Simulation summary

LAK on r²SCAN geometries gives an O atom (bonded to 2 Ga and 1 Zn at 1.82 to 1.95 Å) in InGaZnO4 (amorphous, low density, 4.75 g/cm³) (quenched, defect-free, sample ID 2) (remark: such values missed their lab check; a learned potential made the glass) a ¹⁷O QCC (C_Q) of 4.81 MHz.